Computed values

## O vacancy with added F near the interface of orthorhombic Hf0.5Zr0.5O2(100) on amorphous SiO2, offset 0.7 Å from interface no. 1 toward the interior of the orthorhombic Hf0.5Zr0.5O2
r²SCAN results
remark: one site in one model; not checked against measurements
binding energy (positive if bound) relative to interstitial F 3.5 Å into the orthorhombic Hf0.5Zr0.5O2 (Fermi level at the VBM of orthorhombic Hf0.5Zr0.5O2): 0.81 eV
binding energy (positive if bound) relative to interstitial F 3.5 Å into the orthorhombic Hf0.5Zr0.5O2 (Fermi level at mid-gap of orthorhombic Hf0.5Zr0.5O2): 2.84 eV
binding energy (positive if bound) relative to interstitial F 3.5 Å into the orthorhombic Hf0.5Zr0.5O2 (Fermi level at the CBM of orthorhombic Hf0.5Zr0.5O2): 1.63 eV